Simulation summary

ZnCo3Mn2 in Cmmm, #65 by r²SCAN -> formation energy per atom -0.1 eV atom⁻¹
FeMnNbGe in F-43m, #216 by r²SCAN -> incompressibility 146 GPa
Np2Ce2N7 in Fd-3m, #227 by r²SCAN -> V/N 14 Å³ per atom
Zn2Au4Cu3 in C2/m, #12 by r²SCAN -> ρ × λ (worst axis) 12.0 ×10⁻¹⁶ Ω m²